At the HSE06-D3(BJ)//r²SCAN+rVV10 with a ωB97M-V cluster correction level, the reaction O-H* + Ta(NMe2)5 → O-Ta(NMe2)4* + HNMe2 (first ligand exchange) on Si(100)-2×1 saturated with coadsorbed OH and H (one pair per dimer, all OH on one side of the row) (1.18 nm² cell) (remark: r2SCAN+rVV10 missed its lab check on barriers) shows an E$_{a}$ (from the adsorbed state) of 0.10 eV, a relative energy of the TS (separated reactants = 0) of -0.96 eV, an E$_{a}$,rev (from adsorbed products) of 1.55 eV and an overall activation energy (maximum energy increase from any state to any later state, including desorption) of 1.02 eV.
At the r²SCAN+rVV10 level, the etch step *RuO2Cl + *Cl → RuO2Cl2(g) (the Ru is an adatom, and takes Cl from the terrace) on Ru(10-10) whose terrace holds 1.1 Cl atoms per nm² (0.92 nm² cell) (remark: not checked against measurements; r2SCAN+rVV10's magnetism here may be an artefact) shows an activation energy barrier of 0.55 eV, an E$_{a}$,rev (from the adsorbed products) of 0.17 eV and an overall energy barrier, desorption included (largest energy rise from any state to any later state) of 8.20 eV.
At the ωB97M-V//r²SCAN+rVV10 level, the reaction O-H* + AlMe3 → O-AlMe2* + CH4 (first ligand exchange) on hydroxylated hexagonal La2O3(0001), with 10.0 OH per nm² (1.20 nm² cell) (remark: r2SCAN+rVV10 missed its lab check on barriers) shows an activation barrier from the adsorbed state of 0.78 eV and a saddle-point energy relative to the separated reactants of -1.52 eV.
At the rev-vdW-DF2//r²SCAN+rVV10 level, the reaction Ga(CH3)3(g) + NH2* → NH(Ga(CH3)2)* + CH4(g) (exchange with a surface group; the two bonds swap partners) at a surface In atom on otherwise H-covered InN(0001) (H on three top atoms in four, a neighbouring In bears H, 1.30 nm² cell) (remark: not checked against measurements; other bonds change too; the surface rearranged as it relaxed) shows an activation barrier from the start of the path of 1.99 eV, a saddle-point energy relative to the separated reactants of 0.61 eV and an activation energy of the reverse reaction starting from the adsorbed products of 1.32 eV.
According to RPBE//r²SCAN+rVV10, the reaction O-H* + Ni(iPr-amd)2 → O-Ni(iPr-amd)* + HiPr-amd (first ligand exchange; iPr-amd = N,N'-diisopropylacetamidinato) on α-cristobalite SiO2(101) with 4.9 single silanols per nm² (1.63 nm² cell) (remark: r2SCAN+rVV10 missed its lab check on barriers; a spin crossing wasn't calculated; the path was followed in a higher electronic state; the saddle covers only part of the step) has an activation barrier from the adsorbed state of 0.70 eV, a saddle-point energy relative to the separated reactants of 0.92 eV, an activation energy of the reverse reaction starting from the adsorbed products of 0.19 eV and an overall activation energy, largest rise from any state to a later one, with desorption included of 0.92 eV.
According to rev-vdW-DF2//r²SCAN+rVV10, the etch step *RuCl2 + *Cl → RuCl3(g) (the Ru is an adatom, and takes Cl from the terrace) on RuAl(110) with 1.0 Cl per nm² on its terrace (1.00 nm² cell) (remark: not checked against measurements; its electronic state is in doubt; r2SCAN+rVV10's magnetism here may be an artefact) has an activation energy barrier of 0.74 eV and a reverse reaction barrier with an intermediate as the initial state of 0.16 eV.
According to rev-vdW-DF2//r²SCAN+rVV10, the reaction GeH4(g) + H* → GeH3* + H2(g) (exchange with a surface group; the molecule's H atom bonds to the surface group's H atom, and the rest of the molecule stays on the surface) at a surface N adatom on H-covered AlN(0001)-2×2 with N adatoms (1.00 nm² cell) (remark: not checked against measurements) has an activation barrier from the adsorbed state of 2.66 eV, a saddle-point energy relative to the separated reactants of 2.44 eV and an overall activation energy, largest rise from any state to a later one, with desorption included of 2.66 eV.
At the rev-vdW-DF2//r²SCAN+rVV10 level, the etch step (*Ge)2(*GeF)GeF → the surface without it + GeF2(g) (GeF2 leaving, with its neighbour's F; once the site has reacted with 1 F2) on clean Ge(100) surface in the p(2×2) buckled-dimer reconstruction (1.28 nm² cell) (remark: r2SCAN+rVV10 missed its lab check on barriers; a lower path may exist; a structure isn't fully relaxed; for the first to leave a perfect terrace; it's only for a move to another site; its electronic state is in doubt; the saddle may be that of another motion) shows an activation energy barrier of 1.57 eV.
At the r²SCAN+rVV10 level, the reaction OH* + H2O2 → OOH* + H2O (surface group's replacement) on amorphous InGaZnO4 with 6.9 OH per nm² (1.16 nm² cell) (remark: not checked against measurements; a higher saddle may lie on the way; one patch of a glass that a learned potential made) shows an E$_{a}$ (from the adsorbed state) of 0.66 eV, a relative energy of the TS (separated reactants = 0) of -0.71 eV, an E$_{a}$,rev (from adsorbed products) of 0.30 eV and an overall activation energy (maximum energy increase from any state to any later state, including desorption) of 1.38 eV.
At the rev-vdW-DF2//r²SCAN+rVV10 level, the reaction O-H* + ZnEt2 → O-ZnEt* + C2H6 (first ligand exchange) on hydroxylated m-ZrO$_{2}$(-111) surface bearing 2.3 terminal and 2.3 bridging OH plus 2.3 H$_{2}$O per nm² (1.33 nm² cell) (remark: r2SCAN+rVV10 missed its lab check on barriers; other bonds change too) shows an activation barrier from the adsorbed state of 0.48 eV, a saddle-point energy relative to the separated reactants of -0.08 eV, an activation energy of the reverse reaction starting from the adsorbed products of 1.20 eV and an overall activation energy, largest rise from any state to a later one, with desorption included of 0.48 eV.
At the RPBE//r²SCAN+rVV10 level, the reaction Et* + H* → C2H6 (ligand's removal by adsorbed hydrogen; following C2H6 → Et* + H*) on clean (111) surface of Pt (1.07 nm² cell) (remark: not checked against measurements; its electronic state is in doubt) shows a barrier height of 0.77 eV and an activation energy of the reverse reaction starting from the adsorbed products of 0.89 eV.
At the HSE06-D3(BJ)//r²SCAN+rVV10 level, the etch step (*N)(*O)2Si(NH2) + H2O(g) → (*O)2Si(NH2)(OH) + *NH (H2O breaking the Si-N back bond) on non-crystalline Si$_{2}$N$_{2}$O with functional groups at areal densities of 1.7 nm⁻² (NH$_{2}$), 3.4 nm⁻² (OH) and 3.4 nm⁻² (NH) (at the Si that starts bonded to O at 1.63, O at 1.64, N at 1.71 and N at 1.72 Å, whose 1.72 Å bond breaks, 1.18 nm² cell) (remark: r2SCAN+rVV10 missed its lab check on barriers; a higher saddle may lie on the way; its edge-sharing tetrahedra may be unusually reactive; one patch of a glass that a learned potential made; one site of one small amorphous model; the surface is metastable, as it has a lower form) shows an energy barrier from the adsorbed reactants to the transition state of 1.70 eV, a relative TS energy (separated reactants = 0) of 0.83 eV and an E$_{a}$,rev of 0.77 eV.